monoclinic SbAs2Se6 (space group #15)
functional: r²SCAN+rVV10
nearest neighbours (Se–Se): 2.35 Å
nearest neighbours (As–Se): 2.40 Å
nearest neighbours (Sb–Se): 2.73 Å

Cs6H5F (space group C2/m)
functional: r²SCAN+rVV10
nearest neighbours (Cs–F): 3.01 Å
nearest neighbours (Cs–H): 3.10 Å

orthorhombic AgPdTe2 (space group #51)
functional: r2SCAN
nearest neighbours (Pd–Te): 2.77 Å
nearest neighbours (Ag–Ag): 2.90 Å

monoclinic Eu2Au2Sn5 (space group #11)
functional: r2SCAN
nearest neighbours (Au–Sn): 2.73 Å
nearest neighbours (Sn–Sn): 2.99 Å
nearest neighbours (Eu–Sn): 3.29 Å
nearest neighbours (Eu–Au): 3.32 Å

monoclinic Pr2NiZrO6 (space group #14)
functional: r²SCAN+U
nearest neighbours (Zr–O): 2.08 Å
nearest neighbours (Ni–O): 2.10 Å
nearest neighbours (Pr–O): 2.37 Å

tetragonal LaFe2B2 (space group #139)
functional: r2SCAN
nearest neighbours (Fe–B): 2.01 Å
nearest neighbours (La–B): 3.08 Å

LiFeInF6 (space group P42nm)
functional: r²SCAN+U
nearest neighbours (Fe–F): 2.02 Å
nearest neighbours (Li–F): 2.02 Å
nearest neighbours (In–F): 2.07 Å

orthorhombic MgCoSi2O6 (space group #61)
functional: r²SCAN+U
nearest neighbours (Si–O): 1.60 Å
nearest neighbours (Co–O): 2.00 Å
nearest neighbours (Mg–O): 2.03 Å

rhombohedral SrSc2Mg9 (space group #166)
functional: r2SCAN
nearest neighbours (Mg–Mg): 2.92 Å
nearest neighbours (Sc–Mg): 3.30 Å
nearest neighbours (Sr–Mg): 3.47 Å

tetragonal BiNiTaO6 (space group #102)
functional: r²SCAN+U
nearest neighbours (Ta–O): 1.96 Å
nearest neighbours (Ni–O): 2.06 Å
nearest neighbours (Bi–O): 2.09 Å

cubic Sc7Bi (space group #225)
functional: r2SCAN
nearest neighbours (Sc–Bi): 3.26 Å
nearest neighbours (Sc–Sc): 3.26 Å

monoclinic RbNa2In3I6 (space group #12)
functional: r²SCAN+rVV10
nearest neighbours (Na–I): 3.14 Å
nearest neighbours (In–I): 3.25 Å
nearest neighbours (Rb–I): 3.51 Å

tetragonal Au2AgIn (space group #139)
functional: r2SCAN
nearest neighbours (Au–Ag): 2.91 Å
nearest neighbours (Au–In): 2.91 Å

Cu15Al4Si (space group P4/mmm)
functional: r2SCAN
nearest neighbours (Cu–Cu): 2.53 Å
nearest neighbours (Cu–Si): 2.53 Å
nearest neighbours (Cu–Al): 2.57 Å

LaRh2In2 (space group P4/nmm)
functional: r2SCAN
nearest neighbours (Rh–In): 2.59 Å
nearest neighbours (La–Rh): 3.34 Å

MoZn7 (space group Fm-3m)
functional: r2SCAN
nearest neighbours (Mo–Zn): 2.72 Å
nearest neighbours (Zn–Zn): 2.72 Å

Ca4RhBi (space group C2/c)
functional: r2SCAN
nearest neighbours (Ca–Rh): 2.89 Å
nearest neighbours (Ca–Bi): 3.31 Å

monoclinic YMgAu4 (space group #12)
functional: r2SCAN
nearest neighbours (Mg–Au): 2.87 Å
nearest neighbours (Y–Au): 3.00 Å

orthorhombic Y3MgAg (space group #63)
functional: r2SCAN
nearest neighbours (Y–Ag): 3.17 Å
nearest neighbours (Y–Mg): 3.19 Å

rhombohedral AgGeCl3 (space group #161)
functional: r²SCAN+rVV10
nearest neighbours (Ge–Cl): 2.40 Å
nearest neighbours (Ag–Cl): 2.61 Å

trigonal Ti10BBi6 (space group #162)
functional: r2SCAN
nearest neighbours (Ti–B): 2.25 Å
nearest neighbours (Ti–Ti): 2.80 Å
nearest neighbours (Ti–Bi): 2.81 Å

Ti3Sn5S12 (space group Pm)
functional: r²SCAN+rVV10
nearest neighbours (Ti–S): 2.35 Å
nearest neighbours (Sn–S): 2.54 Å

orthorhombic Ag8SiS6 (space group #31)
functional: r2SCAN
nearest neighbours (Si–S): 2.14 Å
nearest neighbours (Ag–S): 2.46 Å

Y2Co3Ga5 (space group Ibam)
functional: r2SCAN
nearest neighbours (Co–Ga): 2.38 Å
nearest neighbours (Y–Ga): 2.96 Å